Computed values

PBEsol run on substitutional Ta on the Rh site at the Σ3 (112)[1-10] symmetric tilt grain boundary of CsCl-type RhAl, one impurity atom per 0.87 nm² (remark: not checked against measurements) finished: energy change on moving the solute from a substitutional site in bulk RhAl to the most stable segregation site = -1.21 eV